Computed values

compound	symmetry	case	theory	remark	result
RbPbCl3	No. 221	at 2 GPa	DFT (LDA)	-	atomic volume 31.3 Å3/atom
PtH4	No. 109	+2% biaxial strain in the (001) plane, other dimensions held	GW (G0W0 from PBE)	-	calculated minimum direct band gap 4.096 eV
Pb2SbNbO6	No. 38	+1.2% biaxial strain in the (001) plane	DFT-PBEsol	-	distance from niobium to the furthest atom in its first coordination sphere 1.938 Å; strain component in the direction normal to (001) -2.424 %
ordered ScIn0.5Al0.5O3	No. 187	-	DFT-PBEsol	-	electron band mass 0.56 mₑ
NaCuInS3	No. 44	-	DFT-PBE	-	atomic volume 20.3 Å3/atom
PdAl2	No. 225	-	EAM (force field)	-	elastic tensor component C11 65.14 GPa; elastic tensor component C12 82.07 GPa; elastic tensor component C44 -43.91 GPa
Pb2ZrGeN4	No. 8	-	GLLB-SC	-	electron band mass 0.58 mₑ
Hf2ZrS6	-	sheet, +0.75% biaxial strain in its plane	DFT-PBE	doubtful	electron band mass 0.47 mₑ